{"formula": "wurtzite AlN (0001) slab model (space group P63mc, 6 cation layers, no substrate)", "case": "2×2 cell, with 1 × (F⁻ added on the positive face and H⁺ added on the negative face) per 33 Å² cell, faces named by its polarization as cut", "xc": "one-shot HSE06 on r2SCAN+rVV10 orbitals and geometries", "remark": "not checked against measurements; the film left that phase as it relaxed, and what it became depends on the search", "surface excess energy per unit area relative to the parent crystal and gaseous HF at 0 K, averaged over both sides [J/m^2]": 1.583, "E − E(bulk P63mc wurtzite + free HF) at 0 K [meV per cation]": 274.4}
{"formula": "a free-standing (111) film of 5 cation layers cut from polar orthorhombic (Pca21) ZrO2", "case": "polar axis c, with 4 × (O replaced by 2 F) on each face per 46 Å² cell", "xc": "PBEsol on r2SCAN+rVV10 geometries", "remark": "not checked against measurements; includes the effect of the field from its faces' net charge", "excess energy normalised to surface area, averaged over both sides, taking the crystal and free HF and H2O at 0 K as zero [J/m^2]": -0.968, "total energy referenced to the monoclinic (P21/c) bulk crystal and isolated HF and H2O at T = 0 K [meV per cation]": -224.3}
{"formula": "free-standing (0001) film of 4 cation layers cut from hexagonal (P-3m1) La2O3", "case": "indexed on a 3.9 × 3.9 × 6.1 Å cell, 2×2 cell, with 1 × (O replaced by 2 Cl) on each face per 53 Å² cell", "xc": "LDA on r2SCAN+rVV10 geometries", "remark": "not checked against measurements; the film left that phase as it relaxed, and what it became depends on the search", "excess energy normalised to surface area, averaged over both sides, taking the crystal and free HCl and H2O at 0 K as zero [J/m^2]": 0.096, "energy relative to the bulk hexagonal (P-3m1) phase and free HCl and H2O at 0 K [meV per cation]": 40.1, "ΔE per O → 2 Cl exchange vs. the bare slab (HCl in, H2O out, negative if favorable) [eV]": -2.902, "absolute value of the vacuum-level discontinuity across the film [eV]": 0.00}